Simulation summary

- pristine Cu(111), dicarbonyl(cyclopentadienyl)(ethyl)ruthenium adsorbed on a full inhibitor layer of aniline (bound by aniline → C6H6N* + ½ H2; 5.4 per nm²), less one molecule per cell,, surface cell area 1.48 nm²: optB88-vdW//r2SCAN+rVV10 (remark: not checked against measurements) molecular adsorption energy (negative if bound) -0.75 eV
- pristine TiN(100), bis(cyclopentadienyl)cobalt adsorbed, surface cell area 1.16 nm²: r2SCAN+rVV10 (remark: not checked against measurements) molecular adsorption energy (negative if bound) -0.98 eV